Compound, Case, Method, Remark, Result
AlN (aluminium nitride), "complex of aluminum-site titanium and nitrogen-site oxygen (TiAl–ON), charge -1, spin 3/2, about C1 symmetry, nucleus: N with 4 Al at 1.85 to 1.91 Å, 3.51 Å from the atom with the most spin", r2SCAN on HSE06 geometries, in a test radical the isotropic part was over 25% off the all-electron value, isotropic ¹⁴N hyperfine coupling a 14.8 MHz; axial ¹⁴N hyperfine coupling b (A∥ = a + 2b) 1.10 MHz
hexagonal boron nitride, "complex of a boron vacancy defect and boron-site silicon (VB–SiB), at the measured lattice, charge -3, spin 1/2, about C1 symmetry, nucleus: N with 2 B at 1.43 Å and 1 Si at 1.80 Å, 1.8 Å from the atom with the most spin", PBEsol on HSE06 geometries, -, isotropic ¹⁴N hyperfine coupling a 19.7 MHz; axial ¹⁴N hyperfine coupling b (A∥ = a + 2b) 2.28 MHz; quadrupole coupling eQVzz/h of ¹⁴N -0.67 MHz; net spin on the atom (in its Voronoi cell) 0.049 electrons
GaN (gallium mononitride), "gallium-site palladium (PdGa), charge +1, spin 1, about C3v symmetry, nucleus: N with 1 Pd at 1.97 Å and 3 Ga at 2.00 Å, 1.97 Å from the atom with the most spin", PBEsol on HSE06 geometries, -, isotropic ¹⁴N hyperfine coupling a 1.32 MHz; axial ¹⁴N hyperfine coupling b (A∥ = a + 2b) -1.00 MHz; quadrupole coupling eQVzz/h of ¹⁴N 3.39 MHz; net spin on the atom (in its Voronoi cell) 0.059 electrons